[r2SCAN] ZnRh2NiSc4 in R-3m, No. 166: principal EFG component V_zz at the Zn site = -0.29 ×10²¹ V/m², Zn-site field-gradient asymmetry parameter = 0.00, absolute value of the nuclear quadrupole coupling constant of zinc = 0.859 MHz, highest pure quadrupole resonance frequency of zinc = 0.258 MHz
[r2SCAN] NiSc2Ge3 in Cm, No. 8: principal EFG component V_zz at the Ni site = 2.08 ×10²¹ V/m², Ni-site field-gradient asymmetry parameter = 0.15, absolute value of the nuclear quadrupole coupling constant of nickel = 8.15 MHz, highest pure quadrupole resonance frequency of nickel = 4.09 MHz
[r²SCAN+rVV10] P2N6H10S in P21/c: principal EFG component V_zz at the S site = 16.9 ×10²¹ V/m², S-site field-gradient asymmetry parameter = 0.22, absolute value of the nuclear quadrupole coupling constant of sulfur = 28.4 MHz, highest pure quadrupole resonance frequency of sulfur = 14.3 MHz
[r2SCAN] Rh4ScSr2Sb3 in P-4m2, No. 115: principal EFG component V_zz at the Sr site = 2.45 ×10²¹ V/m², Sr-site field-gradient asymmetry parameter = 0.09, absolute value of the nuclear quadrupole coupling constant of strontium = 18.0 MHz, highest pure quadrupole resonance frequency of strontium = 3.01 MHz, principal EFG component V_zz at the Sc site = 2.91 ×10²¹ V/m², Sc-site field-gradient asymmetry parameter = 0.00
[r²SCAN+U] Pu4SrO12 in C2/m, No. 12: principal EFG component V_zz at the Sr site = 4.36 ×10²¹ V/m², Sr-site field-gradient asymmetry parameter = 0.98, absolute value of the nuclear quadrupole coupling constant of strontium = 32.1 MHz, highest pure quadrupole resonance frequency of strontium = 4.91 MHz
[r²SCAN+rVV10] Rb2GeS3 in C2/m, No. 12: principal EFG component V_zz at the Ge site = -9.33 ×10²¹ V/m², Ge-site field-gradient asymmetry parameter = 0.78, absolute value of the nuclear quadrupole coupling constant of germanium = 44.2 MHz, highest pure quadrupole resonance frequency of germanium = 6.99 MHz
[r²SCAN+rVV10] C10H7ClN4 in P-1, No. 2: principal EFG component V_zz at the Cl site = 35.5 ×10²¹ V/m², Cl-site field-gradient asymmetry parameter = 0.01, absolute value of the nuclear quadrupole coupling constant of chlorine = 70.1 MHz, highest pure quadrupole resonance frequency of chlorine = 35.1 MHz
[r2SCAN] Cr3S4 in Fd-3m: principal EFG component V_zz at the S site = 0.78 ×10²¹ V/m², S-site field-gradient asymmetry parameter = 0.00, absolute value of the nuclear quadrupole coupling constant of sulfur = 1.30 MHz, highest pure quadrupole resonance frequency of sulfur = 0.652 MHz